DFT results

ZnCd₄S₃Se₂ (Imm2) / Stillinger-Weber (force field) / VRH shear modulus G 34.48 GPa / VRH-averaged elastic modulus E 87.19 GPa / Voigt-Reuss-Hill Poisson ratio ν_VRH 0.265 / aggregate compressional wave velocity VP 4.574 km/s / transverse wave speed cT in a polycrystalline solid 2.588 km/s / Debye temperature from elastic constants 293.8 K
ZnBaS₂O₈ (R3̄) / MACE-MPA-0 (machine-learned potential) / VRH shear modulus G 29.66 GPa / VRH-averaged elastic modulus E 75.09 GPa / elastic constant C11 108.5 GPa / elastic constant C12 36.37 GPa / elastic constant C13 33.53 GPa / elastic constant C33 69.22 GPa
Sr₂Ca₂Zn₂P₂BiSb (Cm) / PET-OMAD-S (machine-learned potential) / VRH shear modulus G 25.25 GPa / VRH-averaged elastic modulus E 62.92 GPa / Voigt-Reuss-Hill Poisson ratio ν_VRH 0.246 / aggregate compressional wave velocity VP 3.872 km/s / transverse wave speed cT in a polycrystalline solid 2.248 km/s / Debye temperature from elastic constants 251.1 K
TaAgAl2 (P4/mmm) / PET-OMat-S (machine-learned potential) / VRH shear modulus G 28.94 GPa / VRH-averaged elastic modulus E 80.26 GPa / elastic constant C11 243.2 GPa / elastic constant C12 50.74 GPa / elastic constant C13 82.87 GPa / elastic constant C33 153.0 GPa
GaAlNa₂S₄ (I4̄2m) / SevenNet-l3i5+D3(BJ) (machine-learned potential) / VRH shear modulus G 22.36 GPa / VRH-averaged elastic modulus E 56.40 GPa / elastic constant C11 55.16 GPa / elastic constant C12 32.31 GPa / elastic constant C13 13.72 GPa / elastic constant C33 137.3 GPa
LiSeAsS (Pm) / PET-OMAD-S (machine-learned potential) / VRH shear modulus G 20.74 GPa / VRH-averaged elastic modulus E 51.76 GPa / Voigt-Reuss-Hill Poisson ratio ν_VRH 0.248 / aggregate compressional wave velocity VP 3.895 km/s / transverse wave speed cT in a polycrystalline solid 2.254 km/s / Debye temperature from elastic constants 276.2 K
ordered In₀.₂Ga₀.₈As (R3m) / GFN1-xTB (tight binding) / VRH shear modulus G 26.07 GPa / VRH-averaged elastic modulus E 68.03 GPa / elastic constant C11 96.34 GPa / elastic constant C12 40.06 GPa / elastic constant C13 35.52 GPa / elastic constant C33 108.7 GPa
ordered Ge₀.₅Sn₀.₅O₂ (Cmmm) / PBEsol / VRH shear modulus G 105.1 GPa / VRH-averaged elastic modulus E 270.4 GPa / Voigt-Reuss-Hill Poisson ratio ν_VRH 0.286 / aggregate compressional wave velocity VP 7.318 km/s / transverse wave speed cT in a polycrystalline solid 4.008 km/s
Pd₃Fe (I4/mmm) / SevenNet-l3i5 (machine-learned potential) / VRH shear modulus G 47.37 GPa / VRH-averaged elastic modulus E 130.1 GPa / elastic constant C11 194.6 GPa / elastic constant C12 178.9 GPa / elastic constant C13 135.6 GPa / elastic constant C33 245.2 GPa
Ru₂HfSi (Fm3̄m) / PET-OMAD-S (machine-learned potential) / VRH shear modulus G 115.6 GPa / VRH-averaged elastic modulus E 298.2 GPa / elastic constant C11 420.3 GPa / elastic constant C12 144.1 GPa / elastic constant C44 102.7 GPa / Voigt-Reuss-Hill Poisson ratio ν_VRH 0.289
Al₂Sc₆NO (Fm3̄m) / SevenNet-0 (machine-learned potential) / VRH shear modulus G 49.42 GPa / VRH-averaged elastic modulus E 125.2 GPa / elastic constant C11 173.1 GPa / elastic constant C12 47.65 GPa / elastic constant C44 42.13 GPa / Voigt-Reuss-Hill Poisson ratio ν_VRH 0.267
ZnBeMgTe₃ (P3m1) / PET-MAD-S 1.6 (machine-learned potential) / VRH shear modulus G 21.19 GPa / VRH-averaged elastic modulus E 54.76 GPa / elastic constant C11 75.50 GPa / elastic constant C12 27.45 GPa / elastic constant C13 23.82 GPa / elastic constant C33 94.55 GPa